We ran r2SCAN on the (100) surface of SrWN3 in P21/c and found that its ionization potential is 3.26 eV.
We ran r2SCAN with independent particles and HSE06's gap, at long wavelengths on C7H2N2S2F3 in P-1 (gap: HSE06, wavelength: 589, thickness: 500) and found that its static refractive index in the independent-particle approximation is 2.07 and its IPA birefringence Δn(0) in the static limit is 0.135.
When MgB4 (magnesium tetraboride) in Pnma is calculated with r2SCAN, the computed band gap is 0.45 eV.
We ran diffusion Monte Carlo on cohesion (with LDA's fixed nodes) on Ge2KN3 in Cmc21 and found that its DMC cohesive energy is 4.20 eV atom⁻¹.